DFT results

compound; space group; functional; result
Ti₂B₂O₇; C2/m; DFT (r2SCAN); "crystallographic density Dx 3.87 g cm⁻³; energy above the convex hull of competing phases 85 meV per atom; E_coh 6.67 eV/atom"
Ta₂NiC₂; I4/mmm; DFT (r2SCAN); "G 172.4 GPa; Young's modulus 429 GPa"
ScGa₅As; Pmmm; DFT (r2SCAN); "crystallographic density Dx 5.41 g cm⁻³; energy above the convex hull of competing phases 68 meV per atom; E_coh 3.40 eV/atom; density of states at the Fermi level 0.25 per eV per atom"
MnCN₂; R3̄m; DFT (r2SCAN); magnetization M 0.0 μ_B/atom